DFT results

BiIn<sub>3</sub> [No. 225], on the lattice of Li3Bi by PBE => theoretical bandgap energy 0.00 eV